Relaxed structures from a DFT study of atomic H adsorbed on Si-terminated Mo3Si(110) precovered with 6.7 I per nm²

They can include metastable forms and reference structures, such as a clean host or a free molecule. Learned potentials proposed many of the starting structures, and made any amorphous part.

A slab (HI9Mo48Si24), relaxed in rev-vdW-DF2 with the first 32 atoms held:
82
Lattice="11.9807 0 0 -3.9936 11.2955 0 0 0 22.5" pbc="T T F"
Si 5.99 0 6
Si 9.984 1.412 6
Si 1.997 2.824 6
Si 5.99 4.236 6
Si -1.997 5.648 6
Si 1.997 7.06 6
Si 5.99 8.472 6
Si -1.997 9.884 6
Mo 0.499 0.706 6.865
Mo 3.494 0.706 6.865
Mo -0.499 3.53 6.865
Mo 8.486 3.53 6.865
Mo 4.493 6.354 6.865
Mo 7.488 6.354 6.865
Mo 0.499 9.178 6.865
Mo 3.494 9.178 6.865
Mo 7.987 0.706 7.729
Mo 5.99 2.118 7.729
Mo 3.994 3.53 7.729
Mo 1.997 4.942 7.729
Mo 0 6.354 7.729
Mo -1.997 7.766 7.729
Mo 7.987 9.178 7.729
Mo 5.99 10.589 7.729
Mo 1.498 2.118 8.594
Mo 10.483 2.118 8.594
Mo 6.489 4.942 8.594
Mo 9.485 4.942 8.594
Mo 2.496 7.766 8.594
Mo 5.491 7.766 8.594
Mo -1.498 10.589 8.594
Mo 1.498 10.589 8.594
Si 11.977 0.002 9.432
Si 3.983 1.412 9.447
Si 7.977 2.825 9.432
Si 0.008 4.235 9.429
Si 3.993 5.645 9.443
Si 0.001 8.474 9.434
Si 3.991 9.883 9.443
Si 7.994 7.08 9.454
Mo 9.419 0.634 10.318
Mo 6.54 0.793 10.318
Mo 5.421 3.455 10.32
Mo 2.561 3.626 10.342
Mo 1.456 6.255 10.318
Mo -1.456 6.437 10.301
Mo -2.54 9.115 10.349
Mo 6.536 9.259 10.314
Mo 1.986 0.689 11.136
Mo 0.007 2.119 11.111
Mo 9.984 3.531 11.111
Mo 7.999 4.942 11.113
Mo 6.001 6.34 11.128
Mo 1.974 9.198 11.098
Mo 4.012 7.747 11.153
Mo -0.021 10.591 11.16
Mo 4.395 1.945 12.122
Mo 7.615 2.276 12.106
Mo 0.38 4.732 12.116
Mo -0.446 7.93 12.062
Mo 7.609 10.739 12.082
Mo 3.651 5.142 12.244
Mo 8.419 7.626 12.15
Mo 4.409 10.447 12.152
H 3.265 8.923 12.483
Si 6.02 0.095 12.702
Si 9.933 1.406 12.689
Si 2.011 2.869 12.694
Si 5.977 4.213 12.686
Si -1.977 5.718 12.7
Si 1.949 6.953 12.664
Si 6.049 8.547 12.703
Si -2.056 9.815 12.88
I 0.758 8.027 14.649
I 11.245 0.526 14.762
I 3.405 2.002 14.777
I 7.258 3.303 14.812
I -0.72 4.615 14.797
I 7.243 7.558 14.822
I 3.509 10.623 14.888
I 3.827 5.633 14.978
I -1.86 9.955 15.579

A slab (HI9Mo48Si24), relaxed in rev-vdW-DF2 with the first 32 atoms held:
82
Lattice="11.9807 0 0 -3.9936 11.2955 0 0 0 22.5" pbc="T T F"
Si 5.99 0 6
Si 9.984 1.412 6
Si 1.997 2.824 6
Si 5.99 4.236 6
Si -1.997 5.648 6
Si 1.997 7.06 6
Si 5.99 8.472 6
Si -1.997 9.884 6
Mo 0.499 0.706 6.865
Mo 3.494 0.706 6.865
Mo -0.499 3.53 6.865
Mo 8.486 3.53 6.865
Mo 4.493 6.354 6.865
Mo 7.488 6.354 6.865
Mo 0.499 9.178 6.865
Mo 3.494 9.178 6.865
Mo 7.987 0.706 7.729
Mo 5.99 2.118 7.729
Mo 3.994 3.53 7.729
Mo 1.997 4.942 7.729
Mo 0 6.354 7.729
Mo -1.997 7.766 7.729
Mo 7.987 9.178 7.729
Mo 5.99 10.589 7.729
Mo 1.498 2.118 8.594
Mo 10.483 2.118 8.594
Mo 6.489 4.942 8.594
Mo 9.485 4.942 8.594
Mo 2.496 7.766 8.594
Mo 5.491 7.766 8.594
Mo -1.498 10.589 8.594
Mo 1.498 10.589 8.594
Si 11.973 0.003 9.439
Si 7.991 2.824 9.444
Si 0.004 4.238 9.43
Si 3.989 5.65 9.434
Si 7.979 7.062 9.442
Si -0.014 8.466 9.426
Si 4.001 9.886 9.43
Si 4.002 1.427 9.462
Mo 9.434 0.613 10.335
Mo 6.529 0.793 10.313
Mo 2.553 3.602 10.318
Mo 1.428 6.271 10.319
Mo -1.455 6.441 10.316
Mo -2.57 9.106 10.321
Mo 6.554 9.282 10.345
Mo 5.453 3.469 10.352
Mo 1.992 0.699 11.128
Mo 0.007 2.122 11.142
Mo 9.987 3.546 11.092
Mo 5.991 6.354 11.124
Mo 4 7.771 11.108
Mo 1.991 9.168 11.097
Mo -0.007 10.588 11.105
Mo 7.975 4.938 11.162
Mo 7.541 2.281 12.099
Mo 0.387 4.759 12.133
Mo 3.613 5.093 12.079
Mo 8.396 7.593 12.12
Mo -0.384 7.918 12.102
Mo 4.371 10.386 12.12
Mo 4.449 1.989 12.182
Mo 7.643 10.811 12.244
Si 9.99 1.399 12.663
Si 2.022 2.886 12.699
Si -1.974 5.693 12.692
Si 1.929 7.053 12.674
Si 6.005 8.522 12.692
Si -2.015 9.864 12.689
Si 1.977 11.273 12.672
Si 5.94 4.29 12.878
H 5.994 2.443 13.238
I 8.738 2.339 14.686
I 3.214 1.922 14.83
I 3.216 6.177 14.756
I 7.406 7.661 14.773
I -0.738 8.933 14.815
I 3.232 10.267 14.799
I -0.49 4.908 14.853
I 7.791 11.279 14.986
I 6.119 4.345 15.57

A slab (HI9Mo48Si24), relaxed in rev-vdW-DF2 with the first 32 atoms held:
82
Lattice="11.9807 0 0 -3.9936 11.2955 0 0 0 22.5" pbc="T T F"
Si 5.99 0 6
Si 9.984 1.412 6
Si 1.997 2.824 6
Si 5.99 4.236 6
Si -1.997 5.648 6
Si 1.997 7.06 6
Si 5.99 8.472 6
Si -1.997 9.884 6
Mo 0.499 0.706 6.865
Mo 3.494 0.706 6.865
Mo -0.499 3.53 6.865
Mo 8.486 3.53 6.865
Mo 4.493 6.354 6.865
Mo 7.488 6.354 6.865
Mo 0.499 9.178 6.865
Mo 3.494 9.178 6.865
Mo 7.987 0.706 7.729
Mo 5.99 2.118 7.729
Mo 3.994 3.53 7.729
Mo 1.997 4.942 7.729
Mo 0 6.354 7.729
Mo -1.997 7.766 7.729
Mo 7.987 9.178 7.729
Mo 5.99 10.589 7.729
Mo 1.498 2.118 8.594
Mo 10.483 2.118 8.594
Mo 6.489 4.942 8.594
Mo 9.485 4.942 8.594
Mo 2.496 7.766 8.594
Mo 5.491 7.766 8.594
Mo -1.498 10.589 8.594
Mo 1.498 10.589 8.594
Si 11.973 0 9.432
Si 4.004 1.414 9.431
Si 7.98 2.823 9.439
Si 4.002 5.646 9.436
Si 7.991 7.068 9.429
Si -0.008 8.476 9.431
Si 0.007 4.256 9.453
Si 3.977 9.876 9.458
Mo 9.416 0.638 10.312
Mo 6.558 0.804 10.35
Mo 5.449 3.435 10.331
Mo 2.534 3.614 10.3
Mo 1.455 6.289 10.346
Mo -1.451 6.43 10.311
Mo -2.564 9.1 10.324
Mo 6.535 9.269 10.315
Mo 1.993 0.713 11.11
Mo 0.005 2.12 11.113
Mo 9.984 3.518 11.125
Mo 7.999 4.938 11.137
Mo 6.009 6.363 11.091
Mo 1.964 9.168 11.145
Mo -0.005 10.602 11.114
Mo 4 7.738 11.163
Mo 4.374 1.928 12.119
Mo 0.411 4.788 12.147
Mo 3.553 5.09 12.063
Mo 8.378 7.579 12.134
Mo -0.39 7.905 12.074
Mo 4.435 10.452 12.139
Mo 7.605 10.745 12.109
Mo 7.65 2.343 12.241
H 3.297 8.926 12.488
Si 5.999 0.086 12.703
Si 9.973 1.387 12.696
Si 2.01 2.895 12.701
Si 5.991 4.22 12.668
Si -1.973 5.709 12.7
Si 6.055 8.53 12.698
Si -2.059 9.882 12.679
Si 1.905 6.945 12.872
I 4.71 5.173 14.668
I -0.767 8.986 14.748
I 11.267 0.465 14.828
I 3.255 1.773 14.796
I -0.747 4.747 14.82
I 3.388 10.558 14.808
I 7.522 7.697 14.862
I 7.822 2.859 14.974
I 2.142 7.184 15.546

A slab (HI9Mo48Si24), relaxed in rev-vdW-DF2 with the first 32 atoms held:
82
Lattice="11.9807 0 0 -3.9936 11.2955 0 0 0 22.5" pbc="T T F"
Si 5.99 0 6
Si 9.984 1.412 6
Si 1.997 2.824 6
Si 5.99 4.236 6
Si -1.997 5.648 6
Si 1.997 7.06 6
Si 5.99 8.472 6
Si -1.997 9.884 6
Mo 0.499 0.706 6.865
Mo 3.494 0.706 6.865
Mo -0.499 3.53 6.865
Mo 8.486 3.53 6.865
Mo 4.493 6.354 6.865
Mo 7.488 6.354 6.865
Mo 0.499 9.178 6.865
Mo 3.494 9.178 6.865
Mo 7.987 0.706 7.729
Mo 5.99 2.118 7.729
Mo 3.994 3.53 7.729
Mo 1.997 4.942 7.729
Mo 0 6.354 7.729
Mo -1.997 7.766 7.729
Mo 7.987 9.178 7.729
Mo 5.99 10.589 7.729
Mo 1.498 2.118 8.594
Mo 10.483 2.118 8.594
Mo 6.489 4.942 8.594
Mo 9.485 4.942 8.594
Mo 2.496 7.766 8.594
Mo 5.491 7.766 8.594
Mo -1.498 10.589 8.594
Mo 1.498 10.589 8.594
Si 11.976 0 9.432
Si 4 1.412 9.429
Si 7.98 2.82 9.438
Si 3.999 5.646 9.436
Si 7.989 7.066 9.427
Si -0.001 8.473 9.444
Si 3.984 9.889 9.441
Si 0.005 4.255 9.46
Mo 9.417 0.634 10.32
Mo 6.555 0.802 10.348
Mo 5.448 3.43 10.329
Mo 2.534 3.618 10.307
Mo -1.455 6.43 10.319
Mo -2.56 9.092 10.328
Mo 6.54 9.268 10.313
Mo 1.455 6.292 10.354
Mo 2 0.712 11.112
Mo 0.007 2.12 11.116
Mo 9.984 3.519 11.122
Mo 7.989 4.936 11.133
Mo 5.998 6.367 11.085
Mo 3.997 7.771 11.139
Mo 1.994 9.163 11.142
Mo 0.012 10.594 11.115
Mo 4.378 1.919 12.117
Mo 3.567 5.103 12.066
Mo 8.36 7.571 12.132
Mo -0.38 7.874 12.112
Mo 4.404 10.419 12.12
Mo 7.608 10.747 12.104
Mo 7.644 2.335 12.241
Mo 0.419 4.813 12.158
Si 6.004 0.045 12.698
Si 9.966 1.39 12.688
Si 2.002 2.894 12.697
Si 5.992 4.215 12.666
Si 9.959 5.681 12.707
Si 6.014 8.523 12.687
Si -2.054 9.892 12.664
Si 2.07 7.047 12.877
H 0.392 6.553 13.176
I 4.723 5.158 14.677
I 11.241 0.446 14.816
I 3.243 1.776 14.791
I -0.833 4.661 14.84
I 7.489 7.722 14.85
I -0.802 9.007 14.751
I 3.417 10.473 14.775
I 7.772 2.784 14.981
I 2.115 7.148 15.555

A slab (HI9Mo48Si24), relaxed in rev-vdW-DF2 with the first 32 atoms held:
82
Lattice="11.9807 0 0 -3.9936 11.2955 0 0 0 22.5" pbc="T T F"
Si 5.99 0 6
Si 9.984 1.412 6
Si 1.997 2.824 6
Si 5.99 4.236 6
Si -1.997 5.648 6
Si 1.997 7.06 6
Si 5.99 8.472 6
Si -1.997 9.884 6
Mo 0.499 0.706 6.865
Mo 3.494 0.706 6.865
Mo -0.499 3.53 6.865
Mo 8.486 3.53 6.865
Mo 4.493 6.354 6.865
Mo 7.488 6.354 6.865
Mo 0.499 9.178 6.865
Mo 3.494 9.178 6.865
Mo 7.987 0.706 7.729
Mo 5.99 2.118 7.729
Mo 3.994 3.53 7.729
Mo 1.997 4.942 7.729
Mo 0 6.354 7.729
Mo -1.997 7.766 7.729
Mo 7.987 9.178 7.729
Mo 5.99 10.589 7.729
Mo 1.498 2.118 8.594
Mo 10.483 2.118 8.594
Mo 6.489 4.942 8.594
Mo 9.485 4.942 8.594
Mo 2.496 7.766 8.594
Mo 5.491 7.766 8.594
Mo -1.498 10.589 8.594
Mo 1.498 10.589 8.594
Si 11.971 0.003 9.431
Si 4.003 1.41 9.444
Si 7.98 2.821 9.449
Si 3.999 5.646 9.434
Si 7.992 7.071 9.426
Si -0.011 8.468 9.425
Si 3.981 9.883 9.45
Si 0.01 4.25 9.453
Mo 9.41 0.634 10.321
Mo 6.548 0.801 10.348
Mo 5.452 3.433 10.337
Mo 2.55 3.609 10.311
Mo 1.457 6.284 10.348
Mo -1.449 6.429 10.316
Mo -2.564 9.1 10.328
Mo 6.536 9.27 10.314
Mo 1.995 0.705 11.116
Mo 0.004 2.119 11.118
Mo 9.987 3.523 11.125
Mo 8 4.948 11.134
Mo 6 6.378 11.082
Mo 1.982 9.132 11.123
Mo 0 10.585 11.111
Mo 3.983 7.756 11.154
Mo 0.425 4.804 12.149
Mo 3.574 5.119 12.073
Mo 8.372 7.581 12.13
Mo -0.383 7.905 12.076
Mo 4.395 10.416 12.123
Mo 7.604 10.752 12.11
Mo 4.43 1.922 12.169
Mo 7.625 2.344 12.25
Si 9.958 1.399 12.687
Si 2.002 2.892 12.684
Si 6 4.279 12.662
Si -1.974 5.711 12.703
Si 6.014 8.522 12.688
Si -2.058 9.882 12.682
Si 1.999 11.23 12.668
Si 1.936 6.987 12.88
H 5.915 1.642 13.27
I 4.71 5.161 14.694
I 11.234 0.449 14.82
I 3.187 1.786 14.788
I -0.74 4.752 14.816
I 7.483 7.721 14.845
I -0.776 8.974 14.756
I 3.394 10.507 14.788
I 7.881 2.852 15
I 2.117 7.158 15.576

A slab (I9Mo48Si24), relaxed in rev-vdW-DF2 with the first 32 atoms held:
81
Lattice="11.9807 0 0 -3.9936 11.2955 0 0 0 22.5" pbc="T T F"
Si 5.99 0 6
Si 9.984 1.412 6
Si 1.997 2.824 6
Si 5.99 4.236 6
Si -1.997 5.648 6
Si 1.997 7.06 6
Si 5.99 8.472 6
Si -1.997 9.884 6
Mo 0.499 0.706 6.865
Mo 3.494 0.706 6.865
Mo -0.499 3.53 6.865
Mo 8.486 3.53 6.865
Mo 4.493 6.354 6.865
Mo 7.488 6.354 6.865
Mo 0.499 9.178 6.865
Mo 3.494 9.178 6.865
Mo 7.987 0.706 7.729
Mo 5.99 2.118 7.729
Mo 3.994 3.53 7.729
Mo 1.997 4.942 7.729
Mo 0 6.354 7.729
Mo -1.997 7.766 7.729
Mo 7.987 9.178 7.729
Mo 5.99 10.589 7.729
Mo 1.498 2.118 8.594
Mo 10.483 2.118 8.594
Mo 6.489 4.942 8.594
Mo 9.485 4.942 8.594
Mo 2.496 7.766 8.594
Mo 5.491 7.766 8.594
Mo -1.498 10.589 8.594
Mo 1.498 10.589 8.594
Si 11.976 0.002 9.431
Si 3.981 1.41 9.446
Si 7.978 2.824 9.432
Si 0.008 4.237 9.43
Si 3.988 5.648 9.439
Si 0.005 8.471 9.434
Si 3.996 9.89 9.429
Si 7.992 7.077 9.454
Mo 9.415 0.626 10.325
Mo 6.536 0.795 10.317
Mo 5.418 3.454 10.322
Mo 2.562 3.631 10.347
Mo 1.453 6.256 10.334
Mo -1.457 6.44 10.306
Mo -2.541 9.112 10.349
Mo 6.538 9.256 10.317
Mo 1.989 0.688 11.134
Mo 0.006 2.121 11.109
Mo 9.983 3.535 11.11
Mo 7.992 4.945 11.112
Mo 5.989 6.346 11.124
Mo 3.998 7.766 11.138
Mo 2.001 9.193 11.087
Mo -0.015 10.581 11.155
Mo 4.396 1.935 12.119
Mo 7.609 2.276 12.104
Mo 0.382 4.739 12.116
Mo 8.41 7.628 12.149
Mo -0.436 7.934 12.066
Mo 4.374 10.404 12.13
Mo 7.613 10.737 12.076
Mo 3.649 5.166 12.24
Si 6.01 0.043 12.69
Si 9.925 1.41 12.677
Si 2.006 2.866 12.691
Si 5.972 4.218 12.684
Si -1.988 5.718 12.699
Si 1.995 7.048 12.669
Si 6.005 8.535 12.698
Si -2.057 9.814 12.878
I 11.213 0.501 14.749
I 0.708 7.992 14.675
I 3.394 2.002 14.771
I 7.24 3.284 14.813
I -0.747 4.596 14.789
I 7.21 7.57 14.813
I 3.493 10.547 14.848
I 3.799 5.63 14.982
I -1.883 9.964 15.584
